Computed values

pyrite-type MgO₂, substitutional calcium impurity at the magnesium site, 1 in 16 by WC (remark: doubtful: it includes the strain energy of another functional's geometry) -> ΔE_sub -0.46 eV
calcium vanadium oxide CaV₂O₅ (P2₁/m) by MS-B86bl -> calculated energy gap between occupied and unoccupied states 1.259 eV
intermetallic Sr₂Au₃Ga₄Bi (C222), substitutional zinc impurity at the gold site (5-fold site), 1 in 9 by PBEsol -> ΔE_sub 0.76 eV
ordered Sb₂Se₁.₅Te₁.₅ (Cm) by r2SCAN+D3(BJ) -> E_f -0.22 eV/atom
CsGeTaS₅(100) surface (P-1), 13.2 Å film by HSE12 -> ionization potential 6.08 eV
AgBiF4 (I41md), Sn substituting for Bi, 1 in 4 by MACE-MPA-0 (machine-learned potential) -> ΔE_sub 0.13 eV
LaScI₂Br₂ (Pm) by HSE06+D3(BJ) (remark: doubtful) -> calculated energy gap 0.21 eV
Ti₂Hf₃C₃N₂ (R3m), neutral carbon vacancy (site 3 of 3), 40-atom cell by r2SCAN -> density of states within about 0.4 eV of the Fermi energy 0.271 states/eV per atom
titanium palladium indium antimonide Ti₂Pd₂InSb (Fdd2), neutral native palladium interstitial, 24-atom cell, from the pure elements by r2SCAN-L (remark: doubtful: it includes the strain energy of another functional's geometry) -> energy of formation 0.10 eV
magnesium cadmium mercury telluride Mg₂CdHgTe₄ (I-4) by PBEsol -> C44 17.78 GPa, VRH Poisson's ratio 0.353, v_L (polycrystal) 3.223 km/s, shear sound speed (polycrystalline) 1.535 km/s, elastic Debye temperature θ_D 158.8 K
intermetallic Ce₂Pd₂Pb(100) surface (P4/mbm), 7.8 Å film by PBEsol -> density of states within about 0.2 eV of the Fermi energy 4.457 states/eV per atom
intermetallic Ta₃Mo₂Rh(010) surface (Cmmm), 6.7 Å film by r2SCAN -> E_vac − E_F 4.70 eV
ordered Sr₀.₅Ca₁.₅Ge(110) surface (Pmc2₁), 4.3 Å film by HSE06 (remark: doubtful: the k-mesh, or the interpolation on it, may be too coarse) -> E_vac − E_F 2.58 eV
CaLa₂RhS₅O (P1) by SevenNet-0 (machine-learned potential) -> E_f -1.66 eV/atom
barium indium germanide Ba₃In₄Ge₂ (C2/m) by HISS -> density of states within about 0.2 eV of the Fermi energy 0.127 states/eV per atom
Zr3SnO8 (P-43m) by PBEsol -> bulk modulus K 225 GPa
Co3CuAl2 (P4mm), neutral Al vacancy (next to 4 Al, 6 Co and 4 Cu), 24-atom cell by HSE06 (remark: doubtful: the run may have ended in a false, metastable or unconverged electronic or spin state) -> density of states within about 0.4 eV of the Fermi energy 0.217 states/eV per atom, spin polarization near the Fermi level 4.96 %, total spin magnetic moment of the cell 20.22 Bohr magnetons
scandium germanide ScGe (I4₁/amd), (101) facet, 7.6 Å film by AM05 -> E_vac − E_F 2.46 eV
NiBi2 (Pa-3), (110) surface, 9.2 Å film by rev-vdW-DF2 -> E_vac − E_F 4.22 eV
intermetallic Ag₅Al₂ (R-3m) by PBEsol -> E_f -0.05 eV/atom
sodium nickel selenide Na₂NiSe₂ (Cmc2₁) by r2SCAN -> G_VRH 16.78 GPa, modulus of elasticity (Hill average) 44.01 GPa, Γ-point frequency of the computational cell's topmost phonon branch 286.4 1/cm, VRH Poisson's ratio 0.311, v_L (polycrystal) 3.861 km/s, shear sound speed (polycrystalline) 2.022 km/s
AuCu I, substitutional beryllium impurity at the copper site, 1 in 16 by vdW-DF3-opt1 -> density of states within about 0.4 eV of the Fermi energy 0.295 states/eV per atom
Ga₃Al₅P₅As₃ (Cm) by SevenNet-0+D3(BJ) (machine-learned potential) -> G_VRH 30.92 GPa, modulus of elasticity (Hill average) 82.59 GPa, VRH Poisson's ratio 0.336, empirical-model Hv 4.669 GPa
CaSb₂O₄ (C2/m) by r2SCAN+rVV10 -> mean atomic volume 16.4 Å³ per atom